At the LDA level, BeCuS2 in P-4m2, No. 115 (remark: doubtful: it includes the strain energy of another functional's geometry) shows an energy of mixing from BeS and CuS in the F-43m structure of 49.73 meV/atom.